| Compound | Symmetry | Case | Theory | Remark | Result |
|---|---|---|---|---|---|
| gold tin antimonide Au₂SnSb | R3m | (11-20)-oriented surface, t_film = 10.3 Å | HISS+SOC | doubtful | density of states within about 0.2 eV of the Fermi energy 0.277 states/eV per atom |
| tantalum tin oxide Ta₂SnO₆ | C2/m | (1 1 0)-oriented surface, t_film = 3.5 Å | MACE-MPA-0 (machine-learned potential) | doubtful: the cell's symmetry or starting geometry may have kept it from a lower structure | surface energy σ 0.60 J/m² |
| Mg3Ag4Al | R-3m | Zn substituting for Al, 1 in 4 | r2SCAN+rVV10 | - | substitution energy 0.17 eV |
| Sc8As3Te4S | R-3m | - | vdW-DF3-opt1 | - | density of states within about 0.4 eV of the Fermi energy 0.495 states/eV per atom |
| Y₂Lu₂S₃O₄ | Amm2 | - | MACE-MPA-0 (machine-learned potential) | - | bulk modulus 92 GPa |
| ordered In₀.₂Al₀.₄Ga₀.₄Sb | Imm2 | - | HSE06 | - | photon energy at which the absorption coefficient reaches 10 μm⁻¹ 2.051 eV; reflectivity R(λ = 589 nm) 40.15 %; 589 nm refractive index 4.386; extinction coefficient k at 589 nm 0.550; 193 nm refractive index 0.922; extinction coefficient k at 193 nm 2.447 |
| rhodium tungsten oxide Rh₂WO₆ | P4₂/mnm | (0 0 1)-oriented surface, t_film = 9.0 Å | rMS-RPBEl | doubtful: it includes the strain energy of another functional's geometry | surface energy σ 1.24 J/m² |
| CdZn₅S₅Se | R3 | neutral Cu at an interstitial site, 24-atom simulation cell, with respect to the elemental phases | r2SCAN-L | doubtful: it includes the strain energy of another functional's geometry | E_f 2.83 eV |
| chromium rhodium arsenide CrRhAs | P31m | vanadium substituting for Cr, sublattice concentration 1/9 | PBEsol+DMFT | not the ground state | largest screened d-shell local moment in the paramagnetic phase 3.884 μB; maximum short-time (τ = 0) d-shell moment 4.047 μB |
| NaBTiO₄ | I-4 | - | HSE06 | - | calculated bandgap 5.95 eV |
| V-Cu-Ga compound VCuGa₂ | P4/mmm | neutral vanadium-on-Cu antisite, 32-atom supercell | AM05 | - | density of states within about 0.4 eV of the Fermi energy 0.516 states/eV per atom |
| antimony phosphide (SbP) | R3m | isolated sheet, 1 ML | r2SCAN+D3(BJ) | - | cleavage energy 0.50 J/m² |
| cesium tin antimonide Cs₂SnSb₂ | C2/c | neutral vacancy on the Sb sublattice, 30-atom supercell | LDA | - | M_tot per cell 1 μB; max. atomic spin moment ms 0.234 μB |
| ordered Li₂RhAl₀.₂₅Ga₀.₇₅ | P-43m | Hg substituting for Ga, sublattice concentration 1/6 | HSE06 | - | density of states within about 0.4 eV of the Fermi energy 0.258 states/eV per atom |
| Ta-W-Cr compound TaWCr₄ | F-43m | - | r2SCAN | - | density of states within about 0.4 eV of the Fermi energy 1.165 states/eV per atom |
| Mg4NiZn | Fmmm | Au substituting for Zn, 1 in 4 | optB88-vdW | doubtful: it includes the strain energy of another functional's geometry | substitution energy -1.23 eV |
| Bi2AsS2 | C2/m | (010) surface, 8.1 Å film | HISS | - | valence band maximum below the vacuum level 5.35 eV |
| CsH₆AsC₂Se₂ | C2/c | - | DD-RSH-CAM | - | calculated max. energy gap near EF 4.884 eV; calculated E_LUMO − E_HOMO 4.884 eV |
| ordered Ba₀.₅Ca₀.₅CuSi | P-3m1 | Al substituting for Si, sublattice concentration 1/8 | PBEsol | doubtful | substitution energy 0.73 eV |
| ordered Ga₀.₄Al₀.₆P₀.₆Sb₀.₄ | Imm2 | neutral vacancy on the Sb sublattice, 30-atom supercell | r2SCAN | - | calculated E_LUMO − E_HOMO 0.000 eV |
| Ti-W-Cu compound TiWCu | P4/nmm | (1 0 0)-oriented surface, t_film = 7.8 Å | HSE06 | - | density of states within about 0.2 eV of the Fermi energy 0.622 states/eV per atom |
| CsAuSe2S | C2/c | (001) surface, 14.1 Å film | PBEsol | - | valence band maximum below the vacuum level 4.83 eV |
| strontium arsenide SrAs | Immm | neutral vacancy on the As sublattice, 32-atom supercell | mBEEF | - | calculated max. energy gap near EF 0.526 eV; calculated E_LUMO − E_HOMO 0.000 eV |
| MgGa2 | I4/mmm | - | r2SCAN+D4 | - | density of states within about 0.4 eV of the Fermi energy 0.362 states/eV per atom |